Computed values

## WSSe (R3m), sheet, 3 layers
PBE results
remark: doubtful
E<sub>vac</sub> − E<sub>CBM</sub>: 3.23 eV

## WSeTe (P6<sub>3</sub>mc), sheet, 1 layer
HSE06@PBE results
remark: doubtful
E<sub>vac</sub> − E<sub>CBM</sub>: 3.51 eV

## Si<sub>3</sub>H, sheet
HSE06@PBE results
E<sub>vac</sub> − E<sub>CBM</sub>: 3.48 eV

## HfZrTiS6 (R3), two-dimensional (2D) nanosheet, 1 monolayer
LDA results
E<sub>vac</sub> − E<sub>CBM</sub>: 5.64 eV

## Li<sub>2</sub>ClF(110) (P4/mmm), 11.9 Å film
PBE results
remark: doubtful: the cells may differ in a second way, such as a distortion that only some of them made, so their differences needn't come from the stated change
E<sub>vac</sub> − E<sub>CBM</sub>: 1.21 eV

## chalcopyrite CuInS2 (I-42d), (110) surface, 3.9 Å film
HSE03 results
E<sub>vac</sub> − E<sub>CBM</sub>: 3.70 eV
measured: CuInS2 (chalcopyrite, I-42d): electron affinity = 4.04 eV

## Zr<sub>2</sub>S<sub>3</sub>Se, sheet
HSE06 results
E<sub>vac</sub> − E<sub>CBM</sub>: 5.07 eV

## Nb<sub>2</sub>AsP(010) (Imm2), 3.4 Å film
PBE results
E<sub>vac</sub> − E<sub>CBM</sub>: 4.78 eV

## GaBP2 (P3m1), (11-20) surface, 7.0 Å film
SCAN results
E<sub>vac</sub> − E<sub>CBM</sub>: 4.24 eV

## stishovite (SiO<sub>2</sub>), (001) surface plane, 6.7 Å film
PBE results
E<sub>vac</sub> − E<sub>CBM</sub>: 4.40 eV
measured: SiO2 (phase not stated): electron affinity = 0.9 eV

## 2H-SiC(10-10), 5.3 Å film, hydrogen-capped
PBEsol results
E<sub>vac</sub> − E<sub>CBM</sub>: 1.78 eV

## 3R-MoS<sub>2</sub>, sheet, 1 layer
rVV10 results
E<sub>vac</sub> − E<sub>CBM</sub>: 4.48 eV
measured: MoS2 (P63/mmc): electron affinity = 4 eV

## InP, (110) film, about 10 Å thick, with As for the outermost P
PBEsol results
E<sub>vac</sub> − E<sub>CBM</sub>: 4.07 eV

## BiSbSeTe2 (R3m), sheet, 3 layers
PBE0@PBE results
remark: doubtful
E<sub>vac</sub> − E<sub>CBM</sub>: 4.16 eV

## Ga<sub>2</sub>SeS (R3m), sheet, 2 layers
HSE06@PBE results
remark: doubtful
E<sub>vac</sub> − E<sub>CBM</sub>: 3.94 eV

## Ga<sub>5</sub>PAs<sub>4</sub>(11-20) (R3m), 7.9 Å film
WC results
E<sub>vac</sub> − E<sub>CBM</sub>: 3.94 eV

## HfZrO<sub>4</sub>(010) (Pmmn), 3.6 Å film
LDA results
E<sub>vac</sub> − E<sub>CBM</sub>: 3.13 eV

## α-CuInSe<sub>2</sub>(110), 8.3 Å film
HSEsol results
E<sub>vac</sub> − E<sub>CBM</sub>: 4.35 eV
measured: CuInSe2 (chalcopyrite, I-42d): electron affinity = 4.58 eV (300 K)

## Hf<sub>2</sub>ZrS<sub>6</sub> (C2/m), sheet, 2 layers
TPSS results
E<sub>vac</sub> − E<sub>CBM</sub>: 5.29 eV

## AgTlTe (Pnma), (010) surface, 4.8 Å film
PBEsol results
E<sub>vac</sub> − E<sub>CBM</sub>: 3.59 eV

## BaGa<sub>2</sub>As<sub>2</sub>(010) (P2<sub>1</sub>/c), 15.2 Å film
PBE results
E<sub>vac</sub> − E<sub>CBM</sub>: 3.56 eV

## W2MoS4Se2 (Cm), sheet, 1 layer
PBE results
E<sub>vac</sub> − E<sub>CBM</sub>: 3.78 eV

## cassiterite (SnO<sub>2</sub>), (100) surface plane, 9.7 Å film
revPBE+D3(BJ) results
E<sub>vac</sub> − E<sub>CBM</sub>: 6.41 eV
measured: SnO2 (P42/mnm): electron affinity = 4.9 eV

## Ti2N2O (Cc), (010) surface, 10.2 Å film
PBEsol results
E<sub>vac</sub> − E<sub>CBM</sub>: 4.71 eV

## SnS<sub>2</sub>, P-for-S substitution in a sheet, 1 in 24
PBEsol results
remark: doubtful
E<sub>vac</sub> − E<sub>CBM</sub>: 6.08 eV

## beta-GaAlO3 (C2/m), (100) surface, 11.8 Å film
LAK results
E<sub>vac</sub> − E<sub>CBM</sub>: 3.43 eV

## GeSb2SeTe3, sheet
PBEsol results
remark: doubtful
E<sub>vac</sub> − E<sub>CBM</sub>: 4.82 eV

## In2GaAs3 (I-4m2), (100) surface, 4.2 Å film
PBEsol results
E<sub>vac</sub> − E<sub>CBM</sub>: 3.94 eV

## Na<sub>4</sub>ZnCdS<sub>4</sub>(001) (I222), 16.3 Å film
PBEsol results
E<sub>vac</sub> − E<sub>CBM</sub>: 2.72 eV

## NaAgO(110) (F-43m), 5.9 Å film
PBEsol results
E<sub>vac</sub> − E<sub>CBM</sub>: 3.39 eV

## AuGaO3 (Cc), (010) surface, 12.5 Å film
PBE+D3(BJ) results
E<sub>vac</sub> − E<sub>CBM</sub>: 4.99 eV

## Tl<sub>2</sub>TiF<sub>6</sub>(11-20) (P-3m1), 11.8 Å film
r2SCAN results
E<sub>vac</sub> − E<sub>CBM</sub>: 4.04 eV